When a (001) slab of cubic NiP2 (Pa-3, No. 205) (film 8.1 angstroms in thickness) is calculated with r2SCAN (remark: doubtful: it includes the strain energy of another functional's geometry), the surface energy is 1.22 J/m².
We ran PBE on a (100) slab of Mo2N2RuTi (Imm2, No. 44) (film 8.3 angstroms in thickness) (remark: doubtful: it includes the strain energy of another functional's geometry) and found that its surface energy is 1.63 J/m².
We ran PBEsol on a (101) slab of As2BaCo2 (I4/mmm, No. 139) (film 11.1 angstroms in thickness) and found that its surface energy is 1.06 J/m².
When the (010) surface of GaBAl2As2Sb2 (Cm) (4.0 Å film) is calculated with PBEsol, the surface energy is 0.54 J/m².
We ran r2SCAN on a (11-20) slab of AlSSeTl (R3m, No. 160) (film 7.3 angstroms in thickness) (remark: doubtful: it includes the strain energy of another functional's geometry) and found that its surface energy is 0.01 J/m².
When a (100) slab of As2CaPd2 (I4/mmm, No. 139) (film 4.3 angstroms in thickness) is calculated with LDA (remark: doubtful: it includes the strain energy of another functional's geometry), the surface energy is 0.91 J/m².
In experiments on the (110) surface of AsGa (F-43m), the surface energy is 0.86 J/m² (zinc-blende, (110) face). When a (110) slab of AsGa (film 8.0 angstroms in thickness) is calculated with PBEsol+D3(BJ) (remark: doubtful: it includes the strain energy of another functional's geometry), the surface energy is 0.99 J/m².
We ran PBEsol on a (10-10) slab of 6H-SZn (film 7.7 angstroms in thickness) and found that its surface energy is 0.87 J/m².
When a (10-10) slab of CoNi2Si6 (P-3m1, No. 164) (film 9.8 angstroms in thickness) is calculated with PET-OMat-S (machine-learned potential), the surface energy is 1.47 J/m².
When the (100) surface of GaAl2 (C2/m) (7.0 Å film) is calculated with PET-OMAD-S (machine-learned potential), the surface energy is 0.71 J/m².
When a (001) slab of CoSSb (P213, No. 198) (film 11.7 angstroms in thickness) is calculated with LDA+U (remark: doubtful: it includes the strain energy of another functional's geometry), the surface energy is 1.18 J/m².
We ran PBE on a (010) slab of SiTi (Cmmm, No. 65) (film 16.4 angstroms in thickness) (remark: doubtful: it includes the strain energy of another functional's geometry) and found that its surface energy is 1.13 J/m².